Formula & Case & Functional & Remark & Minimum energy thermochemically required for the reaction at 0 K [eV] \\
\hline
the gas-phase dissociative electron attachment e⁻ + Mo(CO)2(NH3) → Mo(CO)2⁻ + NH3 & - & CCSD(T)//ωB97X-D3(BJ) & not checked against measurements; some of this molecule's thresholds have a large triples correction; a ground state's spin is unsure & -0.08 \\
gas-phase dissociative ionization e⁻ + SiMeBr → SiMe + Br⁺ + 2 e⁻ & - & r2SCAN-D4//ωB97X-D3(BJ) & not checked against measurements & 15.68 \\
gas-phase dissociative ionization e⁻ + Al(C5Me5)Me2 → AlMe2 + C5Me5⁺ + 2 e⁻ & - & B2GP-PLYP-D3(BJ)//ωB97X-D3(BJ) & not checked against measurements & 10.00 \\
gas-phase ion-pair formation e⁻ + MeOCH2CH2OMe → CH2OMe⁺ + CH2OMe⁻ (rearranged) + e⁻ & parent molecule: 1,2-dimethoxyethane & PBE0-D3(BJ)//ωB97X-D3(BJ) & not checked against measurements & 8.72 \\
the gas-phase dissociative electron attachment e⁻ + Te(NMe2)(OH) → Te(NMe2) + OH⁻ & - & r2SCAN-D4//ωB97X-D3(BJ) & not checked against measurements & 0.98 \\
electron-impact dissociative attachment of HfO(OH)$_{2}$ gas forming Hf(OH)$_{2}$ and O⁻ & - & r2SCAN-D4//ωB97X-D3(BJ) & not checked against measurements & 5.93 \\
gas-phase dissociative electron attachment e⁻ + Si(NMe2)3(OH) → Si(NMe2)2(OH) + NMe2⁻ & - & r2SCAN-D4//ωB97X-D3(BJ) & not checked against measurements & 3.47 \\
electron-induced ion-pair dissociation of gaseous Rh(CO)$_{4}$ into CO⁺ and Rh(CO)$_{3}$⁻ & - & B2GP-PLYP-D3(BJ)//ωB97X-D3(BJ) & not checked against measurements & 12.37 \\
gas-phase dissociative ionization e⁻ + TiCl2(OtBu) → TiCl(OtBu)⁺ + Cl + 2 e⁻ & - & r2SCAN-D4//ωB97X-D3(BJ) & not checked against measurements & 11.72 \\
the gas-phase dissociative ionization e⁻ + SiH2Et2 → SiH2Et + C2H5⁺ + 2 e⁻ & - & CCSD(T)//ωB97X-D3(BJ) & not checked against measurements & 11.73 \\
gas-phase dissociative ionization e⁻ + SiMe(OMe)2 → Si(OMe)2⁺ + CH3 + 2 e⁻ & - & r2SCAN-D4//ωB97X-D3(BJ) & not checked against measurements & 10.06 \\
the gas-phase dissociative ionization e⁻ + SeO2(OH) → SeO2 + OH⁺ + 2 e⁻ & - & B2GP-PLYP-D3(BJ)//ωB97X-D3(BJ) & not checked against measurements & 13.77 \\
Cl atom elimination from NCl$_{2}$ upon gas-phase electron capture to leave the NCl⁻ anion & - & B2GP-PLYP-D3(BJ)//ωB97X-D3(BJ) & not checked against measurements & 1.20 \\
the gas-phase dissociative ionization e⁻ + ZrCl(OH)2 → ZrCl(OH) + OH⁺ + 2 e⁻ & - & r2SCAN-D4//ωB97X-D3(BJ) & not checked against measurements; a ground state's spin is unsure & 18.57 \\
the gas-phase dissociative ionization e⁻ + B(NH2)3 → B(NH2)2 + NH2⁺ + 2 e⁻ & - & CCSD(T)//ωB97X-D3(BJ) & not checked against measurements & 16.46 \\
the gas-phase dissociative electron attachment e⁻ + CF2Cl → CFCl + F⁻ & - & r2SCAN-D4//ωB97X-D3(BJ) & not checked against measurements & 0.96 \\